compound & symmetry & case & theory & calculated E$_{gap}$ [eV] \\
\hline
Zr3NbC2N2 & P-6m2 & (11-20) surface, 6.3 Å film & PBEsol & 0.00 \\
Al$_{3}$Cu$_{2}$Rh & P$\bar{3}$m1, #164 & (11$\bar{2}$0) slab, film 8.4 angstroms in thickness & HISS & 0.00 \\